[PBE] tetragonal Al₃Ga₂P₅ (#119): V/N = 21 Å³/atom
[MACE-MPA-0+D3(BJ) (machine-learned potential)] triclinic MgCdZnO₃ (#1), Cl_O (next to 1 Cd and 3 Mg), 1 out of 12: substitution energy = 1.9 eV